First-principles data

Formula; Symmetry; Case; Method; d(In–N) of the most stretched bond at tensile strain ε = 12.5% [Å]; d(In–N) of the most stretched bond at tensile strain ε = 15% [Å]; d(In–N) of the most stretched bond at tensile strain ε = 16.2% [Å]; d(In–N) of the most stretched bond at tensile strain ε = 16.9% [Å]; d(In–N) of the most stretched bond at tensile strain ε = 17.2% [Å]
InN; P6₃mc, No. 186; wurtzite structure, in tension along [10-10], other stresses relaxed; r2SCAN; 2.261; 2.293; 2.303; 2.309; 2.306